{"formula": "pristine RuAl(110)", "case": "surface Ru atom (bonded to H, 6 Al and 4 Ru; level with the adsorbate-free surface's top heavy atom) beside reacted SiH2I2 (split into SiH (on Ru), H (on Ru), I (on Ru) and I (on Al and Ru)), surface coverage 1.00 nm⁻²", "xc": "RPBE ΔSCF on r2SCAN+rVV10 geometries", "remark": "its lab check passed, but had no case like this; other products may be lower", "Ru 3d5/2 core-level shift with respect to the substrate line [eV]": -0.09}